DFT results

SnGe3Cl8 (P-6m2) by rev-vdW-DF2 => harmonic mean of the directional hole effective masses 2.305 m0
SiGe5N8 (Pm, no. 6), -1.2% (001) biaxial strain by DFT-LDA (remark: doubtful) => harmonic mean of the directional hole effective masses 8.873 m0
KNiPS4 (P42/mnm), +3% biaxial strain in the (001) plane, other dimensions held by DFT (r2SCAN) (remark: doubtful) => harmonic mean of the directional hole effective masses 4.463 m0
SnGeSi2O8 (Pm, no. 6), uniaxial [001] strain of +0.8% by DFT (PBEsol) => harmonic mean of the directional hole effective masses 1.411 m0, energy relative to the unstrained structure 0.360 meV per atom, tension-positive uniaxial stress 1.719 GPa
Ag2Nb4O11 (C2/m, no. 12) by rev-vdW-DF2 (remark: doubtful) => harmonic mean of the directional hole effective masses 2.919 m0
InAlO3 (C2/m) by rSCAN (remark: doubtful) => harmonic mean of the directional hole effective masses 1.032 m0
YScIn2N4 (Cm, no. 8), under +3% shear between [001] and [010] by DFT (PBE) (remark: doubtful) => harmonic mean of the directional hole effective masses 0.560 m0
SrCaSi (Pnma, no. 62), (001) biaxial strain, ε_∥ = +2%, ε_⊥ = 0 by DFT (r2SCAN) => harmonic mean of the directional hole effective masses 0.501 m0, energy relative to the unstrained structure 5.967 meV per atom, average in-plane stress (σ_xx + σ_yy)/2 (tensile > 0) 1.585 GPa
LaOBiS2 (P4/nmm), +1.5% uniaxial strain along [110], other dimensions held by PBE+rVV10L (remark: doubtful) => harmonic mean of the directional hole effective masses 1.711 m0
HSe (P4_12_12, no. 92) by r²SCAN+D3(BJ) => harmonic mean of the directional hole effective masses 1.673 m0, VRH shear modulus G 5.27 GPa, Young's modulus (Voigt–Reuss–Hill average) 13.67 GPa, C11 15.67 GPa, C12 9.09 GPa
BN (P-6m2, no. 187), -3% (0001) biaxial strain by GLLB-SC (remark: doubtful) => harmonic mean of the directional hole effective masses 1.101 m0
PbZnNCl (P3m1, no. 156), +3% (0001) biaxial strain by rev-vdW-DF2 => harmonic mean of the directional hole effective masses 1.233 m0, energy relative to the unstrained structure 9.219 meV per atom, average in-plane stress (σ_xx + σ_yy)/2 (tensile > 0) 2.325 GPa